First-principles data

Compound & Symmetry & Case & Functional & Remark & Result \\
\hline
TaB$_2$ & P6/mmm, hexagonal & Ag diffusion by exchange with a vacancy, on the Ta sublattice, in a pair with one Ta vacancy & r²SCAN & - & Bader charge on Ag at the saddle point 0.08 e; μ(Ag) at the transition state 0 Bohr magnetons; transition-state relaxation volume 6.5 Å³; minimum Ag-B distance at the transition state 2.21 Å; minimum Ag-Ta distance at the transition state 2.64 Å \\
amorphous phase of In-Ga-Zn-O with 3:2:1 cation stoichiometry & - & O atom (bonded to 1 In and 2 Ga at 1.85 to 2.31 Å), sample 5, generated by quenching, no defect introduced & LAK on r²SCAN geometries & such values missed their lab check; a learned potential made the glass; the sign means little, as η is near 1 & ¹⁷O quadrupole coupling C_Q (eQV_zz/h) -3.64 MHz \\
amorphous InGaO_x (In/Ga = 1/1) & - & In atom (with a share of the trapped electrons; neighbours O at 2.09, 2.22, 2.24 and 2.27 Å; nearest metal Ga at 2.66 Å; 2.82 Å from the defect) at an O vacancy holding one H (charge -1; as H on metal; the missing O was bonded to 1 In and 2 Ga; nearest metals Ga at 2.0 Å, Ga at 2.2 Å, In at 2.3 Å, In at 2.8 Å and In at 3.5 Å) & HSE06 ΔSCF on r²SCAN geometries & not checked against measurements; a learned potential made the glass; metals trap two of the electrons, and in HSE06 such forms are almost never as stable as charge +1; includes a lasting rearrangement of the glass; without the cell's charged background, about 0.2 eV higher per unit of positive charge & In 3d chemical shift in binding energy, referenced to the average of all In sites in the defect-free film -0.31 eV \\
amorphous phase of In-Ga-Zn-O with 1:1:4 cation stoichiometry & - & O atom (bonded to 1 Ga and 3 Zn at 1.82 to 2.08 Å), sample 5, generated by quenching, no defect introduced & r²SCAN with semicore states & such values missed their lab check; a learned potential made the glass & ¹⁷O quadrupole coupling C_Q (eQV_zz/h) -2.54 MHz \\